Simulation summary

| Crystal | Symmetry | System | Theory | Remark | Formation energy for E_F in the middle of the band gap [eV] | Preferred defect charge q with the electron chemical potential at mid-gap [e] |
|---|---|---|---|---|---|---|
| wurtzite CdS | P63mc | Sn on Cd's site, with the pure elements as reservoirs | r2SCAN+rVV10 with HSE06 band edges | not checked against measurements | 0.99 | 2 |